LaAc(BO3)2 (space group C2/c) by DFT-r2SCAN => energy above hull 31 meV/atom, cohesive energy 7.01 eV/atom, density 5.91 g/cm³, formation energy with spin-orbit coupling -3.322 eV/atom